DFT results

1. MnP4 in Cc, C on P's site, site 4a at 0.29 0.06 0.52, in the growth that favours it most: r²SCAN with HSE06 band edges formation energy (charge 0, Fermi level at VBM) 1.58 eV, formation energy (charge -1, Fermi level at VBM) 2.61 eV